Simulation summary

According to HSE06+D3, Au2SiSe3 (Cmc21) (on the lattice of Au2SiS3) has a computed band gap of 1.74 eV. According to DFT (r2SCAN), trigonal Ga2NP (P3m1, #156) (+2.4% (10-10) biaxial strain) has a direction-averaged ω_p of 1.705 eV, a directionally averaged resistivity–mean free path product of 93.02 10⁻¹⁶ Ω m², a total energy per atom referenced to zero strain of 13.35 meV/atom and a mean in-plane normal stress in the tension-positive convention of 5.553 GPa. At the DFT (r2SCAN) level, cubic AlTl2LiF6 (Fm-3m, #225) shows a softest optical mode frequency at q = 0 (negative if unstable) of 64.61 cm^-1. According to hybrid DFT (HSE06), TaCuGe (P63/mmc) has a computed band gap of 0.00 eV.